Simulation summary

According to transition-state theory on r2SCAN+rVV10, the etch step (*Si)(*SiH)2SiF + HF(g) + HF(g) → (*SiH)2SiF2 + *SiH + HF(g) (HF breaking the Si-Si back bond, with a second HF as the proton's relay) on (110)-oriented silicon in which every top surface atom carries one H atom (simulation box with 1.25 nm² in-plane area) (remark: this method missed its lab check on barriers) has a log₁₀[k(25 °C)/s⁻¹] for reaction from the adsorbed complex of -17.1, a log₁₀[k(250 °C)/s⁻¹] for reaction from the adsorbed complex of -4.3 and a log₁₀[k(600 °C)/s⁻¹] for reaction from the adsorbed complex of 2.5.